First-principles data

1. rutile TiO₂, Co_Ti center, charge -1, spin 2, about D2h symmetry, nucleus: Co with 6 O at 1.97 to 2.01 Å, part of the defect and with the most spin: PBEsol on HSE06 geometries (remark: not checked against measurements; the ground state is unsure) cobalt-59 electric quadrupole coupling constant eQV_zz/h 177 MHz
2. InGaZnO4 [P2/m], Co on Ga's site, Ga and Zn ordered in rows, charge -1, spin 3/2, about Cs symmetry, nucleus: Co with 5 O at 2.00 to 2.26 Å, part of the defect and with the most spin: r2SCAN on HSE06 geometries (remark: not checked against measurements) cobalt-59 electric quadrupole coupling constant eQV_zz/h -55.2 MHz